Simulation summary

[AM05] NaPbH in P21/m: lowest zone-center optical phonon frequency (negative if imaginary) = 59.89 1/cm
[PET-MAD-S 1.6+D3(BJ) (machine-learned potential)] trigonal Mg2Al2S2Se3 in P-3m1, trigonal: VRH shear modulus G = 24.29 GPa, VRH-averaged elastic modulus E = 61.43 GPa, elastic stiffness coefficient c11 = 107.6 GPa, elastic stiffness coefficient c12 = 35.59 GPa, elastic stiffness coefficient c13 = 17.27 GPa, elastic stiffness coefficient c33 = 59.12 GPa
[r2SCAN] monoclinic LaY3Se8 in Cm, monoclinic: bulk modulus = 61 GPa
[PBEsol] tetragonal B4P2AsSb in P-4m2, tetragonal: lowest zone-center optical phonon frequency (negative if imaginary) = 125.8 1/cm
[r2SCAN] cubic Er3InO in Pm-3m, cubic: V/N = 21.5 Å^3/atom
[PBEsol] KClF2 in R-3m: lattice parameter a = 4.322 Å, lattice constant c = 17.03 Å, density = 2.035 g/cc, average nearest-neighbor distance = 2.071 Å, mean interatomic distance between chlorine and its 2 nearest neighbouring atoms = 1.869 Å
[r2SCAN] LiC2O2 in C2/m, +2% biaxial strain in the (010) plane: lowest zone-center optical phonon frequency (negative if imaginary) = 89.97 1/cm
[PBEsol] tetragonal Ti2InAl in P4/mmm, tetragonal (remark: without LO-TO splitting): top zone-centre optical mode = 326 1/cm
[PBEsol] tetragonal MgLa2Hg3 in P4/mmm, tetragonal: bulk modulus = 54 GPa
[LDA (VWN)] tetragonal Pd4NiAu in P4/mmm, tetragonal (remark: doubtful): net magnetic moment μ = 0.28 μB per atom
[r2SCAN] orthorhombic Be4SO3 in Amm2, orthorhombic, under biaxial strain of +1% in the (001) plane: V/N = 9.0 Å^3/atom
[LDA (VWN)] hexagonal WB4 (tungsten tetraboride) in P63/mmc, hexagonal: mean density of states in a window of roughly ±0.2 eV centred on EF = 0.105 states/eV per atom
[r2SCAN] tetragonal Ti5NbRh2 in P-4m2, tetragonal: formation enthalpy = -0.43 eV per atom
[PET-OMat-S (machine-learned potential)] cubic Ni6BSn2 in Fm-3m, cubic (remark: without LO-TO splitting): top zone-centre optical mode = 622 1/cm
[GFN1-xTB (tight binding)] tetragonal Ge3Si2C in I-4m2, tetragonal: elastic stiffness coefficient c33 = 140.4 GPa, elastic stiffness coefficient c44 = 44.78 GPa, Hill-averaged Poisson ratio = 0.315, empirical Vickers hardness estimate = 6.074 GPa, longitudinal acoustic velocity (polycrystalline average) = 6.085 km/s, transverse wave speed cT in a polycrystalline solid = 3.163 km/s
[HSE06] tetragonal Ta4AlGe in I422, tetragonal: V/N = 16.8 Å^3/atom